DFT results

scalar-relativistic LDA gives a neutral Hg atom interacting with a neutral Bi atom in vacuum (zero of energy at infinitely separated atoms, lowest electronic state obtained) (remark: not checked against measurements) an interaction energy (0.45 Å apart) of 8500.3 eV, an interaction energy (0.5 Å apart) of 5954.4 eV, an interaction energy (0.6 Å apart) of 3183.5 eV, an interaction energy (0.7 Å apart) of 1826.8 eV, an interaction energy (0.8 Å apart) of 1088.7 eV and an interaction energy (0.9 Å apart) of 670.4 eV.
scalar-relativistic ωB97M-V gives a neutral Be atom interacting with a neutral Te atom in vacuum (zero of energy at infinitely separated atoms, lowest electronic state obtained) (remark: not checked against measurements) an interaction energy (0.125 Å apart) of 9499.3 eV, an interaction energy (0.15 Å apart) of 6936.7 eV, an interaction energy (0.2 Å apart) of 4099.5 eV, an interaction energy (0.25 Å apart) of 2589.7 eV, an interaction energy (0.3 Å apart) of 1710.0 eV and an interaction energy (0.35 Å apart) of 1181.0 eV.
scalar-relativistic ωB97M-V gives a neutral Cr atom interacting with a neutral Ir atom in vacuum (zero of energy at infinitely separated atoms, lowest electronic state obtained) (remark: not checked against measurements; lacks spin-orbit coupling, which matters here) an interaction energy (1 Å apart) of 136.0 eV, an interaction energy (1.1 Å apart) of 80.58 eV, an interaction energy (1.2 Å apart) of 46.88 eV, an interaction energy (1.3 Å apart) of 26.47 eV, an interaction energy (1.4 Å apart) of 14.34 eV and an interaction energy (1.5 Å apart) of 7.243 eV.
scalar-relativistic MP2 gives a neutral Zr atom interacting with a neutral Rh atom in vacuum (zero of energy at infinitely separated atoms, lowest electronic state obtained) (remark: not checked against measurements) an interaction energy (0.45 Å apart) of 3614.1 eV, an interaction energy (0.5 Å apart) of 2610.3 eV, an interaction energy (0.6 Å apart) of 1475.7 eV, an interaction energy (0.7 Å apart) of 880.4 eV, an interaction energy (0.8 Å apart) of 523.3 eV and an interaction energy (0.9 Å apart) of 306.6 eV.
scalar-relativistic MP2 predicts that a neutral Fe atom interacting with a neutral Ag atom in vacuum (zero of energy at infinitely separated atoms, lowest electronic state obtained) (remark: not checked against measurements) has an interaction energy (0.3 Å apart) of 7853.7 eV, an interaction energy (0.35 Å apart) of 5279.1 eV, an interaction energy (0.4 Å apart) of 3672.1 eV, an interaction energy (0.45 Å apart) of 2637.4 eV, an interaction energy (0.5 Å apart) of 1943.5 eV and an interaction energy (0.6 Å apart) of 1034.2 eV.
scalar-relativistic Hartree-Fock gives a system of two uncharged K atoms in free space (zero of energy at infinitely separated atoms, lowest electronic state obtained) (remark: not checked against measurements) an interaction energy (0.5 Å apart) of 849.6 eV, an interaction energy (0.6 Å apart) of 523.9 eV, an interaction energy (0.7 Å apart) of 346.4 eV, an interaction energy (0.8 Å apart) of 225.1 eV, an interaction energy (0.9 Å apart) of 148.4 eV and an interaction energy (1 Å apart) of 102.1 eV.
scalar-relativistic r²SCAN predicts that a neutral I atom interacting with a neutral Re atom in vacuum (zero of energy at infinitely separated atoms, lowest electronic state obtained) (remark: not checked against measurements; lacks spin-orbit coupling, which matters here) has an interaction energy (1.2 Å apart) of 134.8 eV, an interaction energy (1.3 Å apart) of 89.69 eV, an interaction energy (1.4 Å apart) of 59.04 eV, an interaction energy (1.5 Å apart) of 38.61 eV, an interaction energy (1.6 Å apart) of 24.77 eV and an interaction energy (1.8 Å apart) of 8.790 eV.
scalar-relativistic Hartree-Fock gives a neutral He atom interacting with a neutral Br atom in vacuum (zero of energy at infinitely separated atoms, lowest electronic state obtained) (remark: not checked against measurements) an interaction energy (0.3 Å apart) of 595.4 eV, an interaction energy (0.35 Å apart) of 421.8 eV, an interaction energy (0.4 Å apart) of 311.4 eV, an interaction energy (0.45 Å apart) of 235.2 eV, an interaction energy (0.5 Å apart) of 179.4 eV and an interaction energy (0.6 Å apart) of 105.4 eV.